Calculated properties

Within r2SCAN+rVV10//rev-vdW-DF2, *CH2CCHCCH → *CH2CCHCC + *H on the Al/Rh-terminated RhAl(110) facet (remark: not checked against measurements) is found to have a surface reaction energy ΔE, each adsorbate in its own cell of 0.54 eV.

Within optB88-vdW//rev-vdW-DF2, SiFCH3(a) → CH3(a) + SiF(a), NiSi(111), Ni/Si termination (remark: not checked against measurements) is found to have a surface reaction energy ΔE, each adsorbate in its own cell of -0.61 eV.